First-principles data

Within r2SCAN, DyNbB₄ (P6/mmm, no. 191) is found to have a bulk resistivity at room temperature of 8.4 μΩ cm.
Within HSE06, Li₃AuCdAlAs₃ (C222₁, no. 20) is found to have a ΔEf of -0.57 eV/atom.
Within HSE06, K₂MnF₆ (dipotassium hexafluoromanganate) (P6₃mc, no. 186) is found to have a highest zone-centre vibrational wavenumber from HSE06, excluding the LO shift of 685 cm-1, a HSE06-calculated scattering efficiency S of the strongest Raman band above 50 cm⁻¹ of 53.2 10⁻⁹ per cm and steradian, a HSE06 Raman efficiency summed over all non-longitudinal modes above 50 cm⁻¹ of 166.7 10⁻⁹ per cm and steradian, a fraction of the total integrated Raman intensity in the strongest peak (HSE06) of 32 % and a position of the strongest Raman peak (HSE06) of 607 cm-1.
Within r2SCAN, La₄In₃ (R3̄, no. 148) is found to have a maximum atomic magnetic moment μ_max of 0.32 Bohr magnetons, a magnetic polarization J of 0.00 T, an absolute spin polarisation at the Fermi level of 0.00 % and a FM stabilisation energy against the most favourable competing order of -13 meV per magnetic atom.
CuIn₂AlO₅ (P6̄m2, no. 187) was studied in HSE06, where its calculated smallest direct band-gap energy Eg,dir equals 3.02 eV and its calculated band gap with SOC equals 1.96 eV.
Within r2SCAN, V₂Ga₅ (P4/mbm, no. 127) is found to have a mass density of 6.92 g/cm³, a ΔE vs. competing phases of -85 meV per atom, a cohesive energy (E_coh) of 3.67 eV/atom and a Fermi-level density of states of 0.19 per eV per atom.
NaInSb₂ (P2₁, no. 4) was studied in perturbation theory (r2SCAN), where its optical dielectric constant (AMSET input) equals 11.3.
Within r2SCAN+U, Cu₂MoO₄ (C2/c, no. 15) (temperature: 300) is found to have a r2SCAN+U Boltzmann-transport lattice thermal conductivity κl along the highest-κ direction at 300 K of 7.38 W/mK, a κl,avg (300 K, isotopically pure, BTE, r²SCAN+U) of 3.69 W/mK, a four-phonon scattering fraction for heat-carrying modes at 300 K from the Boltzmann transport equation with r2SCAN+U of 23.5 %, a phonon mean free path at 50% cumulative lattice thermal conductivity at 300 K (BTE, r2SCAN+U) of 16.4 nm, an a-axis lattice thermal conductivity κ_lat at 300 K (r2SCAN+U, phonon BTE) of 6.83 W/mK and a lattice thermal conductivity along the b axis at 300 K (BTE, r2SCAN+U) of 1.37 W/mK.